DFT results

| crystal | space group | case | functional | remark | result | observed |
|---|---|---|---|---|---|---|
| SbScSe₂Te | R3m, rhombohedral | - | r2SCAN+D3(BJ) | - | formation energy -0.93 eV/atom | - |
| KNbSe2 | P63/mmc | -3% biaxial strain in the (0001) plane | PBE | - | (0001) out-of-plane strain 1.445 % | - |
| B₂NP | P6̄m2, hexagonal | - | LDA | - | m_h* (harmonic average over directions) 0.080 m0 | - |
| AlBNP | R3m | - | PBE+D3(BJ) | - | V/N 11.4 Å3/atom | - |
| B1 CaTe | - | under uniaxial strain of +1% in the [001] direction | r2SCAN | without LO-TO splitting | ω_max(Γ) 162 cm⁻¹ | - |
| ordered GaP₀.₅As₀.₂₅Sb₀.₂₅ | P4̄2m, tetragonal | - | PBEsol | - | formation energy -0.26 eV/atom | - |
| AgBiPCl | - | sheet, +1% biaxial strain in its plane | HSEsol | - | theoretical band-gap energy 1.18 eV | - |
| CoAgSn₂ | Pmn2₁, orthorhombic | - | r2SCAN | - | density of states within about 0.2 eV of the Fermi energy 0.511 states/eV per atom | - |
| ThRu₂Ge₂ | I4/mmm, tetragonal | - | PBEsol | - | formation energy -0.71 eV/atom | - |
| SnO | Cmce, orthorhombic | optimized starting from the Cmc2_1 phase | rev-vdW-DF2 | - | formation energy -1.33 eV/atom | SnO (tetragonal, P4/nmm): formation enthalpy = -286 kJ/mol |
| Sr₃Hg₃As₂P | P6̄, hexagonal | - | PET-OMat-S (machine-learned potential) | without LO-TO splitting | ω_max(Γ) 158 cm⁻¹ | - |
| BaSrZr2O6 | P4/mmm | +3% biaxial strain in the (001) plane, other dimensions held | r2SCAN | - | electron band mass 0.55 m0 | - |
| Nd2Li3Ag | R-3m | - | MACE-MPA-0 (machine-learned potential) | - | C44 13.23 GPa; isotropic Poisson ratio (VRH) 0.344; longitudinal sound velocity v_l (polycrystalline) 2.972 km s⁻¹; aggregate shear-wave velocity V_S 1.449 km s⁻¹; Debye temperature Θ_D from the average sound velocity 168.8 K | - |
| 2H-WSe₂ | - | +2% equibiaxial strain in (0001) | PBE0 | - | theoretical band-gap energy 2.01 eV | unstrained WSe2 (P63/mmc): band gap = 1.2 eV (indirect) |
| BiSb₃SeTe₅ | Cm, monoclinic | +0.8% equibiaxial strain in (010) | PBE+D3(BJ) | - | V/N 31.5 Å3/atom | - |
| LaScTa₂O₈ | P2, monoclinic | - | SevenNet-l3i5 (machine-learned potential) | - | V/N 13.1 Å3/atom | - |
| ZrTa₂C₃ | P3̄m1, trigonal | +3.6% equibiaxial strain in (0001) | r2SCAN | - | (0001) out-of-plane strain -2.162 % | - |
| AgCuIn2 | P4mm | - | r2SCAN | - | density of states within about 0.2 eV of the Fermi energy 0.372 states/eV per atom; Fermi velocity averaged over the Fermi surface 10.21 10⁵ m/s | - |
| ordered Mg₀.₅Zn₀.₅SiO₃ | R3, rhombohedral | - | PBEsol | - | C33 327.1 GPa; C44 66.10 GPa; isotropic Poisson ratio (VRH) 0.283; longitudinal sound velocity v_l (polycrystalline) 8.675 km s⁻¹; aggregate shear-wave velocity V_S 4.772 km s⁻¹; Debye temperature Θ_D from the average sound velocity 763.0 K | - |
| Al₂O₃ | R3m, rhombohedral | under uniaxial strain of +2.4% in the [0001] direction | HSE06@PBE | - | theoretical band-gap energy 5.68 eV | unstrained Al2O3 (α, R-3c): band gap = 8.7 eV (single crystal) |
| ordered Mg₀.₂Hg₀.₈Te | I4̄m2, tetragonal | - | PBEsol | - | V/N 34.4 Å3/atom | - |
| ReSTe | P6̄m2, hexagonal | at a pressure of 2 GPa | PBE | - | density of states within about 0.2 eV of the Fermi energy 0.852 states/eV per atom | - |
| MnFeP₂ | Cc, monoclinic | - | PBEsol | - | density of states within about 0.4 eV of the Fermi energy 0.685 states/eV per atom; spin polarisation near the Fermi level -31.64 %; maximum atom-resolved spin moment 1.129 μ_B; ΔE relative to the Pmn21 configuration 11.53 meV atom⁻¹ | - |
| TbTe | I4/mmm, tetragonal | - | PBE | not the ground state | density ρ 7.691 g/cm³; mean nearest-neighbour distance 3.137 Å; a 4.437 Å; unit-cell parameter c 6.285 Å; mean bond length between the Te site and its 6 nearest neighbours 3.139 Å | - |